Simulation summary

alpha-LiBO2 (at 2 gigapascals) was studied in PBEsol, where its static dielectric constant ε_0 equals 6.
Ge2Au2Te5 in P-3m1, #164 (P-3m1 ordering, 0% unlike pairs) was studied in rVV10 (remark: doubtful), where its E − E(P-3m1 order, 29% unlike pairs) equals -1.193 meV per atom.
InSrH3 in Pm-3m, #221 was studied in PET-OMat-S (machine-learned potential) (remark: without LO-TO splitting), where its ω_max(Γ) equals 294 cm⁻¹.
Within PET-OMat-S (machine-learned potential), Ge3Si in R3m, #160 ((0001)-plane biaxial strain: -1.5%) is found to have a V/N of 22 Å³ per atom.
Sr3ZrTi2O9 in P-3m1 was studied in PBEsol, where its CBM effective mass equals 0.57 m_e.
CsCl-type SiRu in Pm-3m, #221 was studied in rev-vdW-DF2, where its bulk modulus K equals 260 GPa.
Within r²SCAN, SnLa2TiO6 in R-3, #148 is found to have a V/N of 14 Å³ per atom.
SrCaHf2O6 in I-42m, #121 was studied in PBE, where its E_f equals -3.4 eV atom⁻¹.
Within PBE, GaAlN2 in Cm, #8 is found to have a lattice constant a of 11.65 Å, a lattice constant b of 3.173 Å, a unit-cell edge length c of 7.522 Å, a theoretical density of 4.626 g/cm³, a mean NN distance of 1.922 Å and a conventional unit-cell parameter β of 105.0 deg.
Within rev-vdW-DF2, SnGe3S4 in Pm, #6 (remark: doubtful) is found to have a CBM effective mass of 0.25 m_e.
Within LDA, Nb3InN4 in Pm-3m is found to have an electronic DOS in a window of about ±0.2 eV centered on the Fermi energy of 0.553 states/eV per atom.
B11 TiAg in P4/nmm, #129 (at 3 gigapascals) was studied in PBEsol, where its dilatation ΔV/V equals -2.307 %.
AgPt3Au2 in C2, #5 was studied in optB88-vdW, where its theoretical electronic band gap equals 0.0 eV.
Within CHGNet 0.3.0 (machine-learned potential), a nanosheet of WTe2 (uniaxial strain ε_yy = -0.8%, y in-plane and ⊥ shortest lattice vector) (remark: without LO-TO splitting) is found to have an ω_max(Γ) of 192 cm⁻¹.
CuAu-ordered CuInS2 (uniaxial strain ∥ [100]: -1%) was studied in HSE03, where its theoretical lowest direct bandgap equals 0.973 eV. Experimentally, unstrained CuInS2 (tetragonal, I-42d) has a band gap of 1.5 eV (direct).
WMoO6 in Amm2, #38 ((001)-plane biaxial strain: -2%) was studied in CHGNet 0.3.0 (machine-learned potential), where its energy difference ΔE with respect to the unstrained lattice equals 8.773 meV per atom and its mean in-plane normal stress in the tension-positive convention equals -4.928 GPa.
Ca2LaRuO6 in R-3, #148 was studied in r²SCAN (remark: not the ground state), where its V/N equals 14 Å³ per atom.
Within r2SCAN+rVV10, Pt2SeTe3 in Pm, #6 is found to have an electronic DOS in a window of about ±0.2 eV centered on the Fermi energy of 0.307 states/eV per atom.
La2MnAlO6 in P4/mmm, #123 was studied in PBEsol (remark: doubtful), where its electron spin polarization in an energy window around E_F equals -51.22 %.
Ti2SiGe in P2/m, #10 ((001)-plane biaxial strain: -1.5%) was studied in PBE (remark: without LO-TO splitting), where its ω_max(Γ) equals 345 cm⁻¹.
In2PAs in P-4m2, #115 ((001)-plane biaxial strain: +3%) was studied in PET-OMAD-S (machine-learned potential), where its energy difference ΔE with respect to the unstrained lattice equals 10.78 meV per atom and its mean in-plane normal stress in the tension-positive convention equals 2.042 GPa.
Within r²SCAN, Ba3WO6 in R-3, #148 ((0001) in-plane biaxial strain of +1.6%, no out-of-plane cell relaxation) is found to have a mean NN distance of 2.167 Å, a d_min(W–first shell) of 1.952 Å and a longest center-to-vertex distance in the W coordination polyhedron of 1.961 Å.
TaNb3P4 in C2, #5 (ε = +2% along [100], all other strain components zero) was studied in PBEsol, where its energy difference ΔE with respect to the unstrained lattice equals 8.192 meV per atom and its σ (uniaxial, tension positive) equals 8.579 GPa.
Sn2GeSiO8 in Cmm2 (-2.4% biaxial strain in the (010) plane) was studied in PBEsol, where its lattice constant a equals 6.254 Å, its lattice constant b equals 6.483 Å, its unit-cell edge length c equals 5.883 Å, its theoretical density equals 6.491 g/cm³, its mean NN distance equals 1.850 Å and its d_min(Si–first shell) equals 1.759 Å.